DFT (r2SCAN) predicts that strontium pyrovanadate (Cmcm) (on the lattice of Sr2Ta2O7) has a me* of 1.74 m_e.
GLLB-SC predicts that AsS2 (C2/m) has a me* of 0.61 m_e.
AM05 gives Li2SrGeSe4 (I-42m) (at 2 GPa) a me* of 0.36 m_e.
HSE06+D3(BJ) predicts that C16H10HgN4O2 (P-1) (at 1 GPa) has a me* of 0.80 m_e.
DFT (PBEsol) predicts that BiCaSe2Br (C2/m) (+1.5% biaxial strain in the (001) plane) has a me* of 0.26 m_e.
DFT (r2SCAN) predicts that 2H delafossite copper aluminum oxide has a me* of 0.72 m_e.
mBJ predicts that Na5H4F (R-3m) (+1% biaxial strain in the (0001) plane) has a me* of 0.66 m_e.
DFT (r2SCAN) predicts that Sn6SSeTe4 (Cm) (remark: doubtful: the gap is so narrow that the bands may be inverted) has a me* of 0.33 m_e.